First-principles data

* monoclinic K2TeCl6: r2SCAN meta-GGA electron effective mass 1.08 m_e
* Cd2HfZrO6 (cadmium hafnium zirconium oxide) (space group I4/m): DFT (PBE) (remark: doubtful) hole mass (harmonic mean over directions) 2.623 m_e
* Sc3Al5N8 (scandium aluminum nitride) (space group Pm): DFT (PBEsol) lowest optical phonon at the zone centre (negative if imaginary) 135.9 cm⁻¹, mean electronic relative permittivity 5.568, long-wavelength refractive index (mean over directions) 2.360
* W3Mn3Pt2 intermetallic (space group P-6m2): MACE-MPA-0 (machine-learned potential) lowest optical phonon at the zone centre (negative if imaginary) 71.90 cm⁻¹
* SnSi3O8 (space group P3m1): DFT-LDA electron effective mass 0.77 m_e
* quartz-type GaAsO4, (11-20) plane strained biaxially by +3%, remaining dimensions unchanged: DFT-LDA (remark: doubtful) hole mass (harmonic mean over directions) 3.436 m_e
* TaNbAl6 intermetallic (space group Cmmm), -1.5% (010) biaxial strain: DFT (PBEsol) density of states within about 0.2 eV of the Fermi level 0.134 states/eV per atom, energy relative to the unstrained cell 7.812 meV/atom, mean in-plane stress, positive in tension -5.515 GPa
* Ta3Nb2C5 (space group R-3m), +0.5% biaxial strain in the (0001) plane: DFT (PBE) density of states within about 0.2 eV of the Fermi level 0.351 states/eV per atom, energy relative to the unstrained cell 1.091 meV/atom, mean in-plane stress, positive in tension 2.992 GPa
* Ti2V2Si3Ge (space group Pm), +1.2% uniaxial strain along [100]: r2SCAN meta-GGA longest distance from Ti to its first shell of neighbours 2.814 Å, mean transverse strain -0.301 %
* Sb4S3Se3, atomically thin sheet: TPSS (remark: doubtful) ionization potential 5.60 eV
* NaLiNb2O6 (sodium lithium niobium oxide) (space group R3): HSE06@PBE theoretical band gap 5.13 eV
* MnPtCo6 intermetallic (space group P4/mmm), +1.12% [001]/[100] shear strain: PET-OMat-S (machine-learned potential) (remark: not the ground state) energy relative to the unstrained cell 0.544 meV/atom, shear stress 1.328 GPa